crystal; symmetry; functional; interband ε2 at 3 eV; interband ε2 at 5 eV
hexagonal Al2Pt3La; P6/mmm; r2SCAN; 6.4; 11